First-principles data

## CuSn3 [Pm-3m, cubic]
WC results
remark: doubtful: it includes the strain energy of another functional's geometry
energy relative to the P63/mmc structure: 63.04 meV/atom

## zinc-blende copper(I) bromide, started as zinc blende
r2SCAN meta-GGA results
remark: doubtful: it includes the strain energy of another functional's geometry
energy relative to the P63/mmc structure: -56.45 meV/atom

## barium hydride [P4_2/mnm, tetragonal]
DFT (PBEsol) results
energy relative to the P63/mmc structure: 194.4 meV/atom

## zirconium monoarsenide [F-43m, cubic]
PET-OMat-S (machine-learned potential) results
energy relative to the P63/mmc structure: 705.3 meV/atom